When the reaction Ru(Me-amd)2(CO)2* → Ru(CH3NC(CH3)NCH2)(Me-amd)(CO)2* + H* on Ru(0001) precovered with 15.7 Zn per nm² (1.59 nm² cell, Me-amd: N,N'-dimethylacetamidinate) is calculated with rev-vdW-DF2 (remark: this method missed its lab check on clean surfaces' barriers), the forward activation barrier from the adsorbed reactant is 1.30 eV and the ETS relative to the gas-phase reactant is 0.71 eV.

When the AlCl(a) → Al(a) + Cl(a) dissociation step on the Rh(100) facet is calculated with r²SCAN+rVV10//rev-vdW-DF2 (remark: the same calculation in rev-vdW-DF2 missed its lab check), the forward activation barrier from the adsorbed reactant is 0.74 eV and the ETS relative to the gas-phase reactant is -3.64 eV.

When the dissociation of adsorbed Ir(CH2CHCH2)3 into adsorbed Ir(CH2CHCH2)2(CH2CCH2) and H on H-precovered Ir(211) (5.5 H atoms per nm²) (1.82 nm² cell) is calculated with RPBE//rev-vdW-DF2, the forward activation barrier from the adsorbed reactant is 0.84 eV and the transition-state energy relative to that on the clean surface, both referenced to the gas phase is 1.57 eV.